First-principles data

We ran optB86b-vdW on an antiparallel bilayer of Sb2Te3 in AbCaB CbAcB stacking (sites lettered from the bottom, anions in capitals) (remark: not checked against measurements) and found that its computed energy gap is 0.5 eV.

When Ti diffusion via vacancies in NiSi$_2$ (nickel disilicide) [Fm$\bar{3}$m] (on Ni's site, paired with a vacancy of Ni) is calculated with RPBE on r2SCAN geometries (remark: not checked against measurements), the binding energy of the solute–vacancy pair (positive values mean binding) is 0.67 eV.

When the AbA–BcB stacking of bilayer WSSe with its Se-W-S sheets in Se-to-Se contact (at +4% biaxial strain, sites lettered from the bottom, anions in capitals) is calculated with r2SCAN+rVV10 (remark: not checked against measurements), the E$_v$(Γ) vs. top-surface vacuum level is -5.624 eV, the layer-resolved VBM weight (layer 1, numbered bottom to top) is 42 %, the layer-resolved VBM weight (layer 2, numbered bottom to top) is 58 %, the E$_{CBM}$ at K w.r.t. the vacuum above the top surface is -4.865 eV, the share of the CBM partial charge density in layer 1 from the bottom is 100 % and the share of the CBM partial charge density in layer 2 from the bottom is 0.00 %.

We ran optB88-vdW//rev-vdW-DF2 on HN(CH$_3$)$_2$(a) → N(CH$_3$)$_2$(a) + H(a) on Ti$_5$Si$_3$(0001)-Si/Ti (remark: not checked against measurements; the program warned about an electronic state) and found that its surface reaction energy ΔE, each adsorbate in its own cell is -1.54 eV.

When a surface Zr atom (bonded to 6 O, and to N of the adsorbate; 1.6 Å below the adsorbate-free surface's top heavy atom) beside intact adsorbed NF3 on monoclinic ZrO$_2$($\bar{1}$11) hydroxylated to 4.5 bridged OH groups/nm² (coverage 0.75 per nm²) is calculated with r2SCAN ΔSCF on r2SCAN+rVV10 geometries (remark: its lab check passed, but had no case like this; its calibration, in a metal, may not carry over; at best metastable, as a reacted form is lower; less sure for a transition metal in a compound), the Zr 3d5/2 binding energy (referenced to the vacuum level of the adsorbate-free surface, calibrated to one measured line) is 185.87 eV.

We ran r2SCAN on a pair made of B substituting for Ga and Mn substituting for Ga in GaN (gallium(III) nitride) (charge 0, C1 symmetry, local vibrational mode: the 8th highest of 9, in a phonon gap) (remark: its lab check passed, but had no case like this) and found that its harmonic vibrational wavenumber is 433 cm-1, its harmonic wavenumber ν̃ after ¹¹B → ¹⁰B isotope substitution of the defect boron atom is 436 cm-1 and its harmonic wavenumber after ¹⁴N → ¹⁵N isotope substitution at an N site 1.62 Å from the defect B atom is 429 cm-1.

We ran PBEsol (partly with r2SCAN force constants) + T-matrix and Boltzmann transport on Rh substituting for Si in beta-silicon nitride (charge +1, no free-carrier scattering, 1e20 defects/cm³) (remark: the same calculation in r2SCAN missed its lab check on dopants that give free carriers; the defect's scattering is probably a little low; this method makes the pure crystal's conductivity far too high) and found that its mode-averaged phonon-defect scattering rate at 2 THz with only the interatomic force constants (IFCs) perturbed is 2.5 ns⁻¹, its mode-averaged phonon-defect scattering rate at 3 THz with only the interatomic force constants (IFCs) perturbed is 26 ns⁻¹, its mode-averaged phonon-defect scattering rate at 4 THz with only the interatomic force constants (IFCs) perturbed is 67 ns⁻¹, its mode-averaged phonon-defect scattering rate at 6 THz with only the interatomic force constants (IFCs) perturbed is 180 ns⁻¹, its mode-averaged phonon-defect scattering rate at 8 THz with only the interatomic force constants (IFCs) perturbed is 140 ns⁻¹ and its mode-averaged phonon-defect scattering rate at 12 THz with only the interatomic force constants (IFCs) perturbed is 110 ns⁻¹.

We ran LAK on r2SCAN geometries on an O atom (bonded to 3 Ga; 3.35 Å from the defect) at an O vacancy (charge 0; the missing O was bonded to 2 Ga and 1 Zn; nearest metals Ga at 1.6 Å, Ga at 1.7 Å, Zn at 2.6 Å, Ga at 3.0 Å and Ga at 3.3 Å) in amorphous Ga-Zn-O with Ga:Zn = 5:1 (remark: such values missed their lab check; a learned potential made the glass) and found that its ¹⁷O quadrupole coupling constant (C_Q) is 4.69 MHz.

When the reaction Si-O + CH3OH → Si-OCH3 + H-O of one molecule with one Si-O bond in organosilicate glass (SiCOH) with CH3/Si = 1/3 (Si$_{30}$C$_{10}$O$_{55}$H$_{30}$ model) (at one 1.62 Å bond picked for a low transition state, with the attacked Si bonded to 4 O, and the leaving O to 2 Si at an angle of 122° to the bond, with the molecule beside it, before it reacts) is calculated with r2SCAN+rVV10 (remark: the glass is a bond-switching model), the Bader effective charge of the Si being attacked is 3.26 e, the partial charge (Bader) on the leaving O is -1.63 e, the Bader charge q of the O from the incoming molecule is -1.20 e and the atoms-in-molecules (AIM) net charge of the transferred hydrogen is 0.63 e.

When the PtSSe/PtS$_2$ heterobilayer (PtSSe on top, ordered Se-Pt-S from the bottom) at the midpoint between the AbC AcB and AbC BaC stackings (sites lettered from the bottom, anions in capitals, strained to a common lattice) is calculated with rev-vdW-DF2 (remark: not checked against measurements; sensitive to the choice of valence shells), the stacking energy with respect to AbC AcB is 32.11 meV per unit cell and the interlayer distance between facing atomic planes is 3.012 Å.

We ran RPBE on Ni (nickel) [Fm$\bar{3}$m] (in tension along [211], other stresses relaxed) (remark: the same calculation in PBEsol missed its lab check; in PBEsol an instability sets in before the peak) and found that its ideal tensile strength σ$_{ideal}$ at the first Cauchy stress maximum is 21.4 GPa.

When an O atom (bonded to 2 In and 1 Ga; 3.32 Å from the defect) at an O vacancy holding one H (charge +1; as H on metal; the missing O was bonded to 2 In and 1 Ga; nearest metals Ga at 1.7 Å, In at 2.2 Å, In at 2.3 Å, Ga at 3.0 Å and Zn at 3.1 Å) in amorphous InGaZnO4 of low density (4.75 g/cm³) is calculated with r2SCAN (remark: not checked against measurements; a learned potential made the glass; without the cell's charged background, about 0.2 eV higher per unit of positive charge; with the core hole its sign may differ), the initial-state ΔBE(O 1s) vs. the O mean in the defect-free film is -0.35 eV and the defect-induced initial-state shift in the O 1s binding energy of the same atom is 0.12 eV.

When the band of the bend of SH bonded to three Zn (the higher in wavenumber of 2 such; one mode per cell) at the reacting site after the step S-H* + HfCl4 → S-HfCl3* + HCl on zincblende ZnS(110) surface with one H$_2$S adsorbed per surface Zn atom and 1/3 of the molecules dissociated to SH + H (1.2 nm² cell) is calculated with PBEsol (remark: the product may have lower forms), the ω$_{harm}$ is 670 cm-1.

When the reaction cyclo[CH(SiI2)CHCHCHCH]* → (Cp)* + SiI2* on Co/Si-terminated CoSi2(110) is calculated with optB88-vdW//rev-vdW-DF2 (remark: the same calculation in rev-vdW-DF2 missed its lab check; further bonds break past the saddle), the barrier height from the adsorbed reactant to the transition state is 0.76 eV.

We ran r2SCAN on an O atom (bonded to 2 In and 1 Ga; 2.47 Å from the defect) at an O vacancy holding two H (charge 0; as two H on metals; the missing O was bonded to 3 In and 1 Zn; nearest metals In at 2.0 Å, Zn at 2.3 Å, In at 2.5 Å, In at 2.5 Å and Zn at 2.6 Å) in amorphous indium gallium zinc oxide with an atomic ratio of In:Ga:Zn = 2:1:3 (remark: such values missed their lab check; a learned potential made the glass) and found that its ¹⁷O quadrupole coupling constant (C_Q) is 4.63 MHz and its η$_Q$ is 0.43.

When the third transition state (TS3) in the mechanism by which H$_3$PO$_4$ breaks the Si–O bond of Si(OSiH$_3$)F$_2$-OSiH$_3$ (a cluster representing SiO$_2$) in water (6 further explicit waters, etchant at 1 mol/L, associative path; at this point: Si-O breaks) is calculated with B3LYP-D4/C-PCM, the Si-O bond distance (bond to the leaving group) is 2.164 Å and the imaginary frequency magnitude is 86 cm-1.

We ran HSE06 on a pair made of Mg substituting for Ga and O substituting for As in GaAs (gallium(III) arsenide) (in its lowest form at each charge) (remark: a charge isn't stable at this strain) and found that its change in charged-state formation energy at E$_F$ = VBM, q = -1, hydrostatic ΔV/V = +1.5% is 81 meV and its strain-induced change in formation energy of the defect in charge state -1 with the Fermi level at the valence band maximum, most favourable orientation, (001) biaxial strain of +2% is -86 meV.

When an In atom (neighbours O at 2.03, 2.07, 2.19, 2.22 and 2.27 Å; nearest metal Ga at 3.05 Å; 2.29 Å from the defect) at an O vacancy (charge +2; the missing O was bonded to 2 In, 1 Ga and 1 Zn; nearest metals Zn at 2.2 Å, In at 2.3 Å, In at 2.3 Å, Ga at 2.9 Å and Ga at 3.2 Å) in amorphous In-Ga-Zn oxide (In:Ga:Zn = 1:3:2) is calculated with LAK ΔSCF on r2SCAN geometries (remark: not checked against measurements; a learned potential made the glass; without the cell's charged background, about 0.2 eV higher per unit of positive charge), the XPS chemical shift ΔE$_b$ of the In 3d level relative to its mean in the defect-free film is 0.35 eV.

We ran r2SCAN on a pair made of Hf substituting for La and interstitial O in hexagonal lanthana (in its lowest form at each charge) (remark: not checked against measurements) and found that its Ω$_{rel}$ for q = -1 with E$_F$ at the valence-band maximum is 6.8 Å^3, its ΔV$_{rel}$ (q = -1, E$_F$ = E$_C$) is 6.5 Å^3, its dΔE_f/dε for (001) in-plane biaxial strain (positive in tension), q = -1, ε$_F$ = 0 at the VBM is 61 meV/% and its slope of defect formation energy vs. tensile strain, uniaxial stress along [100], charge -1, Fermi level at the valence band edge is 12 meV/%.

We ran r2SCAN on a Ga atom (bonded to 4 O; 1.62 Å from the defect) at an O vacancy with one H 3.2 Å away (charge -1; as H on metal; the missing O was bonded to 3 Ga; the metals nearest to the vacant site are Ga at 1.6 Å, In at 1.8 Å, Ga at 2.1 Å, Ga at 3.1 Å and Ga at 3.4 Å) in amorphous In-Ga-O with In:Ga = 1:5 (remark: such values missed their lab check; a learned potential made the glass; metals trap two of the electrons, and in HSE06 such forms are almost never as stable as charge +1) and found that its C_Q(⁷¹Ga) is -21.2 MHz and its η$_Q$ is 0.56.

We ran LDA on r2SCAN+rVV10 geometries on a shorted Al$_{0.86}$B$_{0.14}$N thin-film capacitor (wurtzite structure, (0001) orientation) with WN(0001) electrodes terminated by tungsten (8 cation planes thick, ordered alloy with zigzag chains of the rarer cation, NiAs-type WN strained to fit the film, single domain) (remark: the same calculation in r2SCAN+rVV10 missed its lab check; the electrode is strained by up to 5.5%; an interface reacted; includes any change in the interface's bonding) and found that its switching-induced shift of the electron injection barrier (P away from minus toward the electrode) is -0.27 eV.

We ran r2SCAN+rVV10 on a gain peak (mostly the C-H stretch of CH3 bonded to Al and Hf; the higher in wavenumber of 2 such) in the infrared difference spectrum (after less before, reacting groups only, field normal to the surface, 20 cm-1 line width) of the step O-H* + AlMe3 → O-AlMe2* + CH4 on hydroxylated ($\bar{1}$11) surface of monoclinic HfO$_2$ with 2.3 terminal OH/nm² and 2.3 bridging OH/nm² (1.3 nm² cell) (remark: such values missed their lab check in r2SCAN+rVV10; the product may have lower forms) and found that its ω$_{harm}$ is 3003 cm-1.

When H$_2$O* → OH* + H* on Rh(111) with 2.5 nm⁻² of preadsorbed N,N'-dimethylacetamidinate (1.57 nm² cell, Me-amd: N,N'-dimethylacetamidinate) is calculated with harmonic transition-state theory on optB88-vdW//rev-vdW-DF2 (remark: the same calculation in rev-vdW-DF2 missed its lab check on clean surfaces' barriers), the log10(k$_f$/s⁻¹) at 200 °C is 3.0, the log10(k$_f$/s⁻¹) at 300 °C is 4.3, the log10(k$_f$/s⁻¹) at 400 °C is 5.3 and the log10 of the backward rate constant in site⁻¹ s⁻¹ at 300 °C and unit coverages is 6.0.

When an In atom (with a share of the trapped electrons; neighbours O at 2.13, 2.19 and 2.36 Å; nearest metal Zn at 2.66 Å; 3.1 Å from the defect) at interstitial H (charge -1; as a hydroxyl; nearest metals Zn at 2.3 Å, Zn at 2.6 Å, In at 2.7 Å, In at 2.7 Å and In at 3.0 Å) in amorphous In-Zn-O with In:Zn = 5:1 is calculated with r2SCAN (remark: a learned potential made the glass; it may ionize in a larger cell; metals trap two of the electrons, and in HSE06 such forms are almost never as stable as charge +1; includes a lasting rearrangement of the glass), the number of s electrons gained within the atom's sphere on introducing the defect is 0.24.